Computed values

1. HfSn$_{2}$SiO$_{8}$ (Immm): GGA-PBEsol cell parameter a 6.164 Å, b lattice parameter 6.540 Å, unit cell dimension c 6.645 Å, ρ 7.091 g cm⁻³, avg. NN distance r$_{NN}$ 1.910 Å, mean interatomic distance between tin and its 6 nearest neighbouring atoms 2.063 Å
2. TiTaNbC$_{3}$ (P3m1): r²SCAN cell parameter a 3.136 Å, unit cell dimension c 15.34 Å
3. CdI2-type SiS$_{2}$ (P$\bar{3}$m1), Si-site W, 1 out of 24: r2SCAN+rVV10 cell parameter a 3.295 Å, unit cell dimension c 5.875 Å, average of the 6 shortest interatomic distances from the doping site 2.404 Å, relative change in mean atomic volume 0.609 %
4. Mg$_{2}$Pb$_{5}$Se$_{7}$ (P$\bar{1}$): r²SCAN cell parameter a 4.198 Å, b lattice parameter 7.349 Å, unit cell dimension c 12.85 Å
5. Mg5Pt2 (P-1): r²SCAN cell parameter a 4.995 Å, b lattice parameter 7.462 Å, unit cell dimension c 7.614 Å
6. ordered MgZr$_{0.5}$Ti$_{0.5}$N$_{2}$ (P2/m), N-site C (next to 3 Mg, 1 Ti and 2 Zr), 1 out of 16: r²SCAN cell parameter a 5.385 Å, b lattice parameter 3.130 Å, unit cell dimension c 5.412 Å, average of the 6 shortest interatomic distances from the doping site 2.219 Å, relative change in mean atomic volume 0.968 %
7. hR6-CaSi$_{2}$, Ca-site Sc, 1 out of 8: r²SCAN cell parameter a 3.863 Å, unit cell dimension c 29.66 Å, average of the 7 shortest interatomic distances from the doping site 2.947 Å, relative change in mean atomic volume -2.565 %
8. ZnTiSiO$_{5}$ (Cc), Zn-site In, 1 out of 4: HSE cell parameter a 7.044 Å, b lattice parameter 8.208 Å, unit cell dimension c 7.196 Å, average of the 4 shortest interatomic distances from the doping site 2.152 Å, relative change in mean atomic volume -0.031 %
9. CoFe (Cmme): GGA-PBEsol cell parameter a 2.775 Å, b lattice parameter 3.971 Å, unit cell dimension c 7.919 Å, ρ 8.736 g cm⁻³, avg. NN distance r$_{NN}$ 2.409 Å, shortest nearest-neighbor distance 2.409 Å [experiment: CoFe (wairauite, Pm-3m): density 8.23 g/cm³ (calculated from X-ray cell)]
10. BaMgCu$_{2}$ (P6$_{3}$/mmc): r²SCAN cell parameter a 4.537 Å, unit cell dimension c 11.18 Å, ρ 4.813 g cm⁻³, avg. NN distance r$_{NN}$ 2.762 Å, shortest nearest-neighbor distance 2.641 Å
11. AlNbO$_{4}$ (P2$_{1}$2$_{1}$2): HSE cell parameter a 4.491 Å, b lattice parameter 4.928 Å, unit cell dimension c 5.469 Å
12. ordered In$_{0.75}$Al$_{0.25}$As$_{0.5}$Sb$_{0.5}$ (P1): r²SCAN cell parameter a 4.396 Å, b lattice parameter 7.598 Å, unit cell dimension c 7.641 Å
13. Nb$_{3}$Ru$_{4}$In (R$\bar{3}$m), Ru-site Co (next to 1 In, 7 Nb and 6 Ru), 1 out of 16: r²SCAN cell parameter a 4.452 Å, unit cell dimension c 22.12 Å, average of the 14 shortest interatomic distances from the doping site 2.941 Å, relative change in mean atomic volume -0.393 %
14. Sr$_{4}$YTe$_{5}$ (I4/m): r²SCAN cell parameter a 10.39 Å, unit cell dimension c 6.578 Å, ρ 5.038 g cm⁻³, avg. NN distance r$_{NN}$ 3.211 Å, shortest nearest-neighbor distance 3.145 Å
15. ordered Cd$_{0.75}$Zn$_{0.25}$S$_{0.25}$Se$_{0.75}$ (P3m1): r²SCAN cell parameter a 8.383 Å, unit cell dimension c 13.90 Å
16. ordered Ga$_{0.875}$Al$_{0.125}$Se$_{0.75}$S$_{0.25}$ (P3m1), S-site Te (next to 3 Ga), 1 out of 6: r2SCAN+D3(BJ) cell parameter a 3.728 Å, unit cell dimension c 32.20 Å, average of the 3 shortest interatomic distances from the doping site 2.634 Å, relative change in mean atomic volume 1.871 %
17. Sn$_{2}$Ge$_{4}$SeTe$_{5}$ (P1): GGA-PBEsol cell parameter a 4.219 Å, b lattice parameter 7.510 Å, unit cell dimension c 11.11 Å
18. ZrAuZn4 (P6/mmm), Ti substituting for Zr, 1 in 6: r²SCAN cell parameter a 4.295 Å, unit cell dimension c 5.943 Å, average of the 14 shortest interatomic distances from the doping site 2.871 Å, relative change in mean atomic volume -0.923 %
19. YVOSe2 (C2/m), La substituting for Y, 1 in 6: r²SCAN cell parameter a 11.60 Å, b lattice parameter 3.728 Å, unit cell dimension c 8.439 Å, average of the 3 shortest interatomic distances from the doping site 2.444 Å, relative change in mean atomic volume 1.054 %
20. In2Au2Sn3 (I4mm), Ag substituting for In (12-fold site), 1 in 10: GGA-PBEsol cell parameter a 3.252 Å, unit cell dimension c 30.21 Å, average of the 12 shortest interatomic distances from the doping site 3.329 Å, relative change in mean atomic volume -1.128 %
21. In$_{7}$P$_{6}$Sb (R3m): r²SCAN cell parameter a 4.238 Å, unit cell dimension c 72.92 Å
22. RhPt$_{4}$ (R$\bar{3}$m), Pt-site Ir (next to 12 Pt), 1 out of 28: r²SCAN cell parameter a 2.766 Å, unit cell dimension c 33.85 Å, average of the 12 shortest interatomic distances from the doping site 2.766 Å, relative change in mean atomic volume -0.230 %
23. BaHBr$_{2}$ (P2/m), Ba-site K (10-fold site), 1 out of 8: GGA-PBEsol cell parameter a 5.332 Å, b lattice parameter 5.376 Å, unit cell dimension c 7.736 Å, average of the 10 shortest interatomic distances from the doping site 3.385 Å, relative change in mean atomic volume 0.191 %
24. Ca$_{2}$Pt$_{3}$AlSi$_{4}$ (C222), Pt-site Ni (4-fold site), 1 out of 9: r²SCAN cell parameter a 5.779 Å, b lattice parameter 5.802 Å, unit cell dimension c 10.34 Å, average of the 4 shortest interatomic distances from the doping site 2.452 Å, relative change in mean atomic volume -0.759 %
25. HfTiSi2O8 (Pm), N substituting for O (site 8 of 8), 1 in 32: HSE cell parameter a 4.410 Å, b lattice parameter 2.894 Å, unit cell dimension c 9.012 Å, average of the 3 shortest interatomic distances from the doping site 1.916 Å, relative change in mean atomic volume 0.532 %
26. Ca$_{2}$In$_{2}$Bi$_{3}$, (001) surface slab, thickness ≈ 10 Å, indexed as {0001} in the underlying hexagonal cell: GGA-PBEsol cell parameter a 5.089 Å, b lattice parameter 8.382 Å, avg. NN distance r$_{NN}$ 3.096 Å, distance between the outermost atomic planes 8.166 Å
27. MgHfIr$_{2}$ (P4/mmm): r²SCAN cell parameter a 3.222 Å, unit cell dimension c 6.199 Å, ρ 15.15 g cm⁻³, avg. NN distance r$_{NN}$ 2.755 Å, shortest nearest-neighbor distance 2.754 Å
28. RbYO$_{2}$ (R$\bar{3}$m): GGA-PBEsol cell parameter a 3.462 Å, unit cell dimension c 19.34 Å [experiment: a = 3.48, c = 19.5 Å (α-NaFeO2 type)]
29. In$_{6}$P$_{3}$AsSb$_{2}$ (Pm), P-site N (site 2 of 3), 1 out of 6: r²SCAN cell parameter a 7.473 Å, b lattice parameter 4.286 Å, unit cell dimension c 10.54 Å, average of the 4 shortest interatomic distances from the doping site 2.296 Å, relative change in mean atomic volume -3.491 %
30. EuHBr (P4/nmm), Na substituting for Eu, 25% Na: GGA-PBEsol cell parameter a 4.011 Å, unit cell dimension c 7.013 Å, average of the 4 shortest interatomic distances from the doping site 2.503 Å, relative change in mean atomic volume -2.873 %
31. CaFeGaO$_{4}$ (Cmcm), Fe-site vanadium, 1 out of 6: r²SCAN cell parameter a 6.083 Å, b lattice parameter 9.266 Å, unit cell dimension c 6.425 Å, average of the 4 shortest interatomic distances from the doping site 1.806 Å, relative change in mean atomic volume 0.101 %
32. monoclinic LaVO$_{4}$, La-site Lu, 1 out of 4: GGA-PBEsol cell parameter a 6.634 Å, b lattice parameter 7.149 Å, unit cell dimension c 8.236 Å, average of the 9 shortest interatomic distances from the doping site 2.471 Å, relative change in mean atomic volume -3.429 %